compound, symmetry, system, theory, result
Cr3Mn4C3, P63mc, no spin, PBE, B_0 309 GPa
Li2Fe5O8, C2/m, -, r²SCAN, ΔH_f -1.7 eV/atom
hexagonal LiNi3B2, No. 180, -, r²SCAN, ρ_calc 5.97 g/cm3; decomposition energy (negative if stable) -28 meV atom⁻¹; atomisation energy per atom 5.00 eV/atom; DOS(E_F) 0.23 per eV per atom
orthorhombic Ga2(SO4)F4, No. 23, -, r²SCAN0, ΔH_f -2.3 eV/atom
Ca3In, Fm-3m, -, r²SCAN, cell volume per atom 32 A^3/atom
cubic MnRh3C, No. 221, -, r²SCAN, ρ_calc 9.55 g/cm3; atomisation energy per atom 5.56 eV/atom; DOS(E_F) 0.402 per eV per atom
Li6SnSi, R-3m, -, "a learned potential, on a structure that the potential relaxed and DFT didn't", "MLIP-relaxed volume (no DFT relaxation) 15.86 A^3/atom; MLFF formation energy E_form of the MLFF-optimised structure without DFT re-optimisation -0.306 eV/atom; MLIP energy above competing phases (MLIP-relaxed structure, no DFT relaxation) 49 meV atom⁻¹"
rhombohedral bismuth triiodide, No. 148, -, G₀W₀@r²SCAN (with r²SCAN's spin-orbit coupling added), theoretical lowest direct G₀W₀ quasiparticle gap including SOC 2.41 eV; theoretical difference between the direct and fundamental band gaps (G0W0+SOC) 0.06 eV
monoclinic NaTi2VO6, No. 11, -, r²SCAN+rVV10, ρ_calc 3.56 g/cm3; atomisation energy per atom 6.28 eV/atom
HfZr3O8, I-42m, -, r²SCAN, magnetic moment 0.0 μB per atom
triclinic Ag2FeTeO6, No. 1, -, r²SCAN, cell volume per atom 13 A^3/atom
SrHg5In, I-4m2, -, r²SCAN, cell volume per atom 26 A^3/atom
rhombohedral RbTlO2, No. 166, -, r²SCAN, cell volume per atom 17 A^3/atom
hexagonal MgCuAs, No. 189, -, r²SCAN, ΔH_f -0.4 eV/atom
orthorhombic KNaS, No. 62, -, r²SCAN, ρ_calc 2.09 g/cm3; decomposition energy (negative if stable) -27 meV atom⁻¹; atomisation energy per atom 2.92 eV/atom
tetragonal PdCuSn, No. 139, -, PBEsol, ΔH_f -0.3 eV/atom